Simulation summary

r²SCAN-D4/SMD//B3LYP-D4 gives Si–Ge bond cleavage in Si(SiH3)2(OH)-GeH3 (a cluster model of SiGe) by HF2⁻ in aqueous solution (plus 3 explicit H2O, etchant conc. 1 M, proceeding associatively) (remark: this method missed its lab check; the change with temperature is unreliable; ωB97M-V's barriers for Ge and SiGe are far above those from measured etch rates) a log10 of the Eyring rate constant per bond (s⁻¹) at 80 °C and 1 M etchant of 4.9.
LAK on r²SCAN+rVV10 geometries gives 2H-WSe2 (P63/mmc) with P on 1% of the Se sites (3.2×10²⁰ cm⁻³) (bulk layered crystal, periodic array of neutral dopants, at the undoped r2SCAN+rVV10 lattice, no spin-orbit coupling) (remark: not checked against measurements; the sampled k-points may miss some valleys) a distance of EF below the VB edge (undoped host, equal number of holes, jellium countercharge) of 0.207 eV.
DLPNO-CCSD(T)/CBS//B3LYP-D4 plus ωB97M-V/SMD solvation gives the SiF3-SiH3 + ClO⁻ reaction in water (Si–Si bond oxidation, silicon cluster model) (3 extra explicit H2O, [etchant] = 1 M, multistep oxidation pathway) (remark: this method missed its lab check; the change with temperature is unreliable; only the oxidant's O transfer was searched, and its Cl transfer may be much faster) a log10 of the Eyring rate constant per bond (s⁻¹) at 80 °C and 1 M etchant of 2.5.
PBEsol ΔSCF on r²SCAN+rVV10 geometries gives an F atom (no bond to the surface; accepting 3 H bonds from O) of reacted HF (split into F (with no bond to the surface) and H (on O)) on AlN(0001), with OH on three in four of the top Al atoms and H2O on the rest (coverage 1.00 per nm²) (remark: not checked against measurements; the slab has an unscreened polarization field; the surface is metastable, as it has a lower form; other products may be lower) a ΔBE(F 1s) vs. F bonded to H in HF(g) of -5.01 eV.
HSE06 on r²SCAN geometries gives an O atom (bonded to 1 In and 2 Ga at 1.80 to 2.08 Å) in non-crystalline In-Ga oxide of metal composition In:Ga = 1:2 (no defects, quench #7) (remark: such values missed their lab check; a learned potential made the glass) a nuclear quadrupole coupling constant C_Q of ¹⁷O of 5.21 MHz.
HSE gives a Te_S center in 1T-hafnium(IV) sulfide [P-3m1] (remark: a further charge may be stable) a most positive stable charge state of 4 e and a lowest thermodynamically stable charge state of 0.00 e.
r²SCAN+rVV10 gives an isolated Ru adatom at the B-type step (triangular microfacet) on Au(111) (remark: the adatom is metastable, as it's lower once it enters or rearranges the surface) a distance to the closest Au atom at the foot of the step of 2.60 Å, an AIM atomic charge at the step's foot of 0.51 e and a magnitude of the Hirshfeld-partitioned spin moment at the step foot of 2.71 Bohr magnetons.
DFT-LDA predicts that a perovskite cell of 8 SrTiO3 units with co-substitution of 4 Sr by Ca and 4 Ti by Hf (one SQS supercell relaxed to zero stress, P1 symmetry, pseudocubic a ≤ b ≤ c) (remark: not checked against measurements) has a cell length a of 3.900 Å, a b-axis length of 3.906 Å, a lattice parameter c of 3.913 Å and a unit-cell volume per formula unit (V/Z) of 59.59 Å^3.